DFT results

[DFT (r2SCAN)] phosphorus diffusion along the CSL heterointerface of Rh(111) and O-terminated low-quartz SiO₂(0001), 13:4 coincidence cell, rotation angle 13.9°, SiO₂ strained by -1.5% and -1.5% (remark: this method missed its lab check; an idealized interface; metastable, as the host can rebuild around the defect): migration barrier of the P interstitial or interstitialcy (along [-101]) = 1.81 eV, migration barrier of the P interstitial or interstitialcy (along [1-21]) = 1.81 eV